First-principles data

Task: estimate the MACE-MPA-0 (machine-learned potential) result for TiTa2NbN4 [P2/m].
Answer: formation energy -1.17 eV/atom

Q: What does PBEsol give for AlTlHgTe4 [I-4]?
A: The volume is 33.1 Å³/atom.

Q: What does LDA give for GaB5N5As [P3m1] (remark: doubtful: it includes the strain energy of another functional's geometry)?
A: The formation energy is -0.50 eV/atom.

Q: What does r2SCAN give for Li5SbO [F-43m]?
A: The electron effective mass is 0.20 m_e.